With DFT (r2SCAN), we obtain for Ga$_{12}$PtY$_{4}$ [No. 229] a net magnetic moment μ of 0.00 Bohr magnetons per atom.
Calculations on Ba$_{4}$Br$_{6}$O$_{2}$ [No. 186] with r2SCAN+rVV10 yield a net magnetic moment μ of 0.00 Bohr magnetons per atom.
Calculations on AsCl$_{5}$Rb$_{2}$ [No. 107] with r2SCAN+rVV10 yield a net magnetic moment μ of 0.00 Bohr magnetons per atom.
Calculations on As$_{3}$Ca$_{2}$Pd$_{3}$Pt [No. 44] with DFT (r2SCAN) yield a net magnetic moment μ of 0.00 Bohr magnetons per atom.